Simulation summary

Ti2N (dititanium nitride) in P4_2/mnm, No. 136, diffusion of interstitial carbon, at rest C takes a site of N and pushes that atom out, at the highest saddle for diffusion along [001], C next to 4 Ti by DFT (r2SCAN) => minimum C-Ti distance 2.02 Å, shortest distance from C to any Ti site of the undistorted host lattice 1.93 Å, jump length of C 1.51 Å
Ti (titanium) in P6_3/mmc, No. 194, bound vacancy–carbon pair, nearest neighbors of C: 6 Ti by DFT (r2SCAN) => minimum C-Ti distance 2.06 Å, C distance to the closest unrelaxed Ti site (occupied sites only) 2.00 Å, C displacement from the center of the nearest Ti vacancy 3.5 Å